Formula & Space group & Theory & Result \\
\hline
Ni2CuZn & Cm & r2SCAN & quadrupole coupling size (Zn) 6.78 MHz; highest NQR line (Zn) 1.88 MHz \\
CsLiAm$_2$O$_4$ & No. 63 & r2SCAN & quadrupole coupling size (Li) 0.213 MHz; highest NQR line (Li) 0.109 MHz \\
Ca2Zn2Ga & Immm & r2SCAN & quadrupole coupling size (Zn) 5.79 MHz; highest NQR line (Zn) 1.54 MHz; field gradient Vzz (Ga) 4.04 ×10²¹ V/m²; field gradient's asymmetry (Ga) 0.41; quadrupole coupling size (Ga) 16.7 MHz; highest NQR line (Ga) 8.57 MHz \\
Mn$_2$ZrTe$_4$ & No. 12 & r²SCAN+rVV10 & quadrupole coupling size (Zr) 14.0 MHz; highest NQR line (Zr) 4.08 MHz \\
Ba$_2$CrTaO$_6$ & No. 194 & r²SCAN+U & quadrupole coupling size (Ta) 332 MHz; highest NQR line (Ta) 71.1 MHz \\
Sc$_3$PtGa$_2$AlGe$_2$ & No. 38 & r2SCAN & quadrupole coupling size (Al) 8.10 MHz; highest NQR line (Al) 2.34 MHz; field gradient Vzz (Ge) -8.70 ×10²¹ V/m²; field gradient's asymmetry (Ge) 0.39; quadrupole coupling size (Ge) 41.2 MHz; highest NQR line (Ge) 6.79 MHz \\
Ho2Ni2In & Cmmm & r2SCAN & quadrupole coupling size (In) 242 MHz; highest NQR line (In) 40.1 MHz \\
TiIr$_3$Ga$_2$ & No. 123 & r2SCAN & quadrupole coupling size (Ga) 6.88 MHz; highest NQR line (Ga) 3.44 MHz \\
Ca$_2$Pt$_3$AlSi$_4$ & No. 115 & r2SCAN & quadrupole coupling size (Al) 6.04 MHz; highest NQR line (Al) 1.81 MHz \\
beta-sodium acid sulfate & - & r2SCAN & quadrupole coupling size (H) 0.200 MHz; highest NQR line (H) 0.158 MHz; field gradient Vzz (S) 5.55 ×10²¹ V/m²; field gradient's asymmetry (S) 0.22; quadrupole coupling size (S) 9.31 MHz; highest NQR line (S) 4.69 MHz \\
Cu$_2$AsSe$_4$ & No. 111 & r2SCAN & quadrupole coupling size (As) 15.3 MHz; highest NQR line (As) 7.67 MHz; field gradient Vzz (Se) 43.3 ×10²¹ V/m²; field gradient's asymmetry (Se) 0.16 \\
Sr$_2$MgRhO$_6$ & No. 87 & r2SCAN & quadrupole coupling size (Mg) 0.777 MHz; highest NQR line (Mg) 0.233 MHz; field gradient Vzz (Rh) 1.02 ×10²¹ V/m²; field gradient's asymmetry (Rh) 0.00 \\
LiMo2SbO8 & C2/c & r2SCAN & quadrupole coupling size (Mo) 5.54 MHz; highest NQR line (Mo) 1.58 MHz; field gradient Vzz (Sb) -35.2 ×10²¹ V/m²; field gradient's asymmetry (Sb) 0.33; quadrupole coupling size (Sb) 462 MHz; highest NQR line (Sb) 136 MHz \\
KBaAs & No. 194 & r²SCAN+rVV10 & quadrupole coupling size (Ba) 22.6 MHz; highest NQR line (Ba) 11.3 MHz; field gradient Vzz (As) -0.53 ×10²¹ V/m²; field gradient's asymmetry (As) 0.00; quadrupole coupling size (As) 4.01 MHz; highest NQR line (As) 2.01 MHz \\
LaAc$_2$ThP$_4$ & No. 10 & r²SCAN+rVV10 & quadrupole coupling size (Th) 306 MHz; highest NQR line (Th) 89.1 MHz \\
CuAsP & No. 14 & r2SCAN & quadrupole coupling size (As) 173 MHz; highest NQR line (As) 92.4 MHz; field gradient Vzz (P) -7.89 ×10²¹ V/m²; field gradient's asymmetry (P) 0.19 \\
BiTiS2 & P2/c & r2SCAN & quadrupole coupling size (Ti) 16.5 MHz; highest NQR line (Ti) 3.53 MHz; field gradient Vzz (S) 4.73 ×10²¹ V/m²; field gradient's asymmetry (S) 0.02; quadrupole coupling size (S) 7.93 MHz; highest NQR line (S) 3.97 MHz \\
NaCuPaSe$_4$ & No. 11 & r2SCAN & quadrupole coupling size (Cu) 23.1 MHz; highest NQR line (Cu) 12.1 MHz \\
ScCoRh$_2$B & No. 123 & r2SCAN & quadrupole coupling size (Co) 75.9 MHz; highest NQR line (Co) 16.3 MHz; field gradient Vzz (Rh) -5.67 ×10²¹ V/m²; field gradient's asymmetry (Rh) 0.05; field gradient Vzz (B) -0.06 ×10²¹ V/m²; field gradient's asymmetry (B) 0.00 \\
Ca8Pd2Ga & Cm & r2SCAN & quadrupole coupling size (Ga) 10.8 MHz; highest NQR line (Ga) 5.70 MHz \\
NaInS$_2$ & No. 166 & r2SCAN & quadrupole coupling size (In) 20.6 MHz; highest NQR line (In) 3.43 MHz; field gradient Vzz (S) -2.31 ×10²¹ V/m²; field gradient's asymmetry (S) 0.00; quadrupole coupling size (S) 3.87 MHz; highest NQR line (S) 1.93 MHz \\
La3ZnGe & P-1 & r2SCAN & quadrupole coupling size (Ge) 13.9 MHz; highest NQR line (Ge) 2.30 MHz \\
ScAlTeO6 & P-31c & r2SCAN & quadrupole coupling size (Al) 1.89 MHz; highest NQR line (Al) 0.566 MHz; field gradient Vzz (Te) 2.84 ×10²¹ V/m²; field gradient's asymmetry (Te) 0.00; field gradient Vzz (O) 10.3 ×10²¹ V/m²; field gradient's asymmetry (O) 0.70 \\
Sc$_2$MgSn$_2$ & No. 127 & r2SCAN & quadrupole coupling size (Mg) 0.285 MHz; highest NQR line (Mg) 0.085 MHz; field gradient Vzz (Sn) 14.1 ×10²¹ V/m²; field gradient's asymmetry (Sn) 0.78 \\
Sc$_{10}$In$_3$Bi$_3$ & No. 189 & r2SCAN & quadrupole coupling size (Bi) 251 MHz; highest NQR line (Bi) 41.8 MHz \\
ZnSc2F8 & C2/m & r2SCAN & quadrupole coupling size (Sc) 21.4 MHz; highest NQR line (Sc) 4.48 MHz \\
Mo$_2$Be$_3$B$_2$ & No. 12 & r2SCAN & quadrupole coupling size (B) 0.326 MHz; highest NQR line (B) 0.186 MHz \\
Ca$_2$InBi$_6$ & No. 12 & r²SCAN+rVV10 & quadrupole coupling size (In) 97.3 MHz; highest NQR line (In) 15.5 MHz \\
CrPdPt$_3$ & No. 12 & r2SCAN & quadrupole coupling size (Pd) 30.4 MHz; highest NQR line (Pd) 8.99 MHz \\
ZrPtAl$_2$ & No. 63 & r2SCAN & quadrupole coupling size (Al) 4.34 MHz; highest NQR line (Al) 1.30 MHz \\
CoPt$_4$Cu$_2$ & No. 65 & r2SCAN & quadrupole coupling size (Cu) 9.90 MHz; highest NQR line (Cu) 5.02 MHz \\
Cu$_2$NiSiS$_4$ & No. 42 & r2SCAN & quadrupole coupling size (Ni) 25.3 MHz; highest NQR line (Ni) 14.4 MHz; field gradient Vzz (Si) 0.35 ×10²¹ V/m²; field gradient's asymmetry (Si) 0.95 \\